Simulation summary

A surface Ir atom (bonded to O and 9 Ir, and to Cl of the adsorbate; 1.0 Å below the adsorbate-free surface's top heavy atom) beside reacted MoCl5 (split into Cl4Mo (on Ir and O) and Cl (on Ir)) on Ir(111)-(2×2)-O (θ = 1/4, fcc sites) (coverage 0.98 × 10¹⁴ cm⁻²) was studied in r2SCAN on r2SCAN+rVV10 geometries (remark: other products may be lower), where its Bader charge on Ir in the ground state equals 0.36 e and its final-state Bader charge of Ir, including the core-hole charge equals 0.18 e.

Within DFT-r2SCAN, amorphous HfAl2O5 with one added Ir atom (q = 0, cell-to-cell mean) (remark: a learned potential made the glass) is found to have a q_Bader(Ir) at the starting point of migration of -0.12 e, a M_tot (initial state of migration) of 1 μB, a first-neighbor distance of Ir at the starting point of the migration path of 1.98 Å and an E_strain of the glass (initial state of migration) of 1.62 eV.

Within DFT-r2SCAN, an Ir dopant on a N site (Ir_N) in molybdenum mononitride (MoN) [#62] is found to have a Bader charge on Ir of -0.95 e, a magnetic moment on the Ir atom of 0 μB, a relaxation volume of 15.3 Å3, a nearest Ir–Mo separation of 2.36 Å and a nearest Ir–N separation of 2.89 Å.

Within DFT-r2SCAN, an Ir dopant on a Ta site (Ir_Ta) in tantalum disilicide (TaSi2) [#180] is found to have a Bader charge on Ir of -1.17 e, a magnetic moment on the Ir atom of 0 μB, a relaxation volume of -4.1 Å3, a nearest Ir–Si separation of 2.58 Å and a nearest Ir–Ta separation of 3.24 Å.

Vacancy-mediated migration of Ir in niobium diboride (NbB2) [#191] (substitutional on the Nb site, paired with V_Nb) was studied in DFT-r2SCAN, where its net Bader charge of the Ir atom in the transition state equals -0.57 e, its magnetic moment of Ir at the transition state equals 0 μB, its transition-state relaxation volume equals 4.3 Å3, its minimum Ir-B distance at the transition state equals 2.11 Å and its minimum Ir-Nb distance at the transition state equals 2.68 Å.